First-principles data

We ran rVV10 on WReSSe3 (Pmn21) (remark: without LO-TO splitting) and found that its highest phonon wavenumber at q = 0 (without LO–TO splitting) is 353 cm⁻¹.
When NiCu4 (I4/mmm) is calculated with PBEsol (remark: without LO-TO splitting), the highest phonon wavenumber at q = 0 (without LO–TO splitting) is 275 cm⁻¹.
When InGaAlP3 (#36) is calculated with PBEsol (remark: without LO-TO splitting), the highest phonon wavenumber at q = 0 (without LO–TO splitting) is 430 cm⁻¹.
We ran PBEsol on Sn6AsTe3S2 (C2/m) (remark: without LO-TO splitting) and found that its highest phonon wavenumber at q = 0 (without LO–TO splitting) is 153 cm⁻¹.
We ran PBEsol on BaAg2HfSe4 (I222) (remark: without LO-TO splitting) and found that its highest phonon wavenumber at q = 0 (without LO–TO splitting) is 230 cm⁻¹.
We ran PET-OMAD-S (machine-learned potential) on CaPd2GaGe (#129) (remark: without LO-TO splitting) and found that its highest phonon wavenumber at q = 0 (without LO–TO splitting) is 234 cm⁻¹.
We ran PBEsol on RuPt2Ni2Al5 (#99) (remark: without LO-TO splitting) and found that its highest phonon wavenumber at q = 0 (without LO–TO splitting) is 397 cm⁻¹.
We ran PET-OMat-S (machine-learned potential) on MgZrSb (#139) (remark: without LO-TO splitting) and found that its highest phonon wavenumber at q = 0 (without LO–TO splitting) is 238 cm⁻¹.